compound  space group  case  theory  remark  result
NiGaSn  F-43m  In substituting for Ga, 1 in 8  vdW-DF3-opt2  -  DOS within ~0.4 eV of EF 0.372 states/eV per atom
MoCuAl2  Cmmm  -  r2SCAN+rVV10  -  DOS within ~0.4 eV of EF 0.363 states/eV per atom
δ-Pd2Al3  P-3m1  W_Pd center, site fraction 1/18  HSE06  -  DOS within ~0.4 eV of EF 0.267 states/eV per atom
211 MAX phase AlCNb₂  -  Bi substitutional on Al, 1 in 8  HISS  -  DOS within ~0.4 eV of EF 0.297 states/eV per atom
Au2Ag8In  C2/m  -  AM05  -  DOS within ~0.4 eV of EF 0.267 states/eV per atom
Nb2GaC MAX phase  P63/mmc  Br substituting for C, 1 in 8  MS1  -  DOS within ~0.4 eV of EF 0.447 states/eV per atom
Ba3FeSn2O9  P-3m1  Sr_Ba center (site 2 of 2), site fraction 1/9  r2SCAN  -  DOS within ~0.4 eV of EF 0.100 states/eV per atom; spin polarisation near the Fermi level 92.37 %; cell spin magnetic moment 12 μ_B; maximum site-projected spin moment 3.450 μ_B
Sc4Ru2ZnGa  R-3m  Al substituting for Zn, 1 in 4  HSE12  -  DOS within ~0.4 eV of EF 0.384 states/eV per atom
IrPdCoNiSi2  Pmm2  -  r2SCAN+rVV10  -  DOS within ~0.4 eV of EF 0.664 states/eV per atom; energy relative to the composition-weighted average of IrPdNi2Si2 and IrPdCo2Si2 in their P4mm forms 13.46 meV atom⁻¹
Fe6Pt3PdNi2  P4/mmm  -  HSE06  -  DOS within ~0.4 eV of EF 0.458 states/eV per atom; spin polarisation near the Fermi level -54.07 %; maximum site-projected spin moment 3.391 μ_B
CaTi2O4  Cmcm  Sc_Ca center, site fraction 1/6  HSE06  -  DOS within ~0.4 eV of EF 0.118 states/eV per atom
Ba6RhPd2Au  R3  neutral Pd_i center, cell size N_atoms = 30  r2SCAN+SOC  -  DOS within ~0.4 eV of EF 0.546 states/eV per atom
La3Bi2Te  P-3m1  neutral V_Te center, cell size N_atoms = 24  MS0  -  DOS within ~0.4 eV of EF 0.466 states/eV per atom
Ti8CN4  R-3m  Nb_Ti center (3-fold site), site fraction 1/16  PBEsol  -  DOS within ~0.4 eV of EF 0.536 states/eV per atom
TiCrN  P4/nmm  neutral V_N center, cell size N_atoms = 24  r2SCAN  -  DOS within ~0.4 eV of EF 0.525 states/eV per atom
Ti3AlC  Pm-3m  -  PBEsol  -  DOS within ~0.4 eV of EF 0.655 states/eV per atom
Ti10Ge3Si3  Amm2  -  HISS  -  DOS within ~0.4 eV of EF 0.388 states/eV per atom
Ru2Cu7Al3  P3m1  neutral V_Cu center (next to 3 Al and 8 Cu), cell size N_atoms = 36  r2SCAN+SOC  -  DOS within ~0.4 eV of EF 0.468 states/eV per atom
Zr3Ta2Ge3  P6_3/mcm  Mn_Zr center, site fraction 1/12  r2SCAN+rVV10  -  DOS within ~0.4 eV of EF 0.488 states/eV per atom; spin polarisation near the Fermi level 1.10 %; cell spin magnetic moment 4.731 μ_B; maximum site-projected spin moment 4.058 μ_B
Ta2W3MoN6  P3m1  neutral V_N center (next to 3 Mo and 1 W), cell size N_atoms = 48  HSE06  -  DOS within ~0.4 eV of EF 0.404 states/eV per atom
Sc2ZrN2  R-3m  In_Sc center, site fraction 1/14  MS-PBEl  -  DOS within ~0.4 eV of EF 0.496 states/eV per atom
Sc3Ga  Pm-3m  -  HSE06  -  DOS within ~0.4 eV of EF 1.157 states/eV per atom
CrPt2Al  P4/mmm  neutral Cr_Al center, cell size N_atoms = 32  PBEsol  doubtful  DOS within ~0.4 eV of EF 0.588 states/eV per atom; spin polarisation near the Fermi level 36.03 %; cell spin magnetic moment 25.76 μ_B; maximum site-projected spin moment 3.133 μ_B
Ti4Ga2CN  P-3m1  Pb_Ti center (next to 3 C), site fraction 1/16  r2SCAN+SOC  -  DOS within ~0.4 eV of EF 0.405 states/eV per atom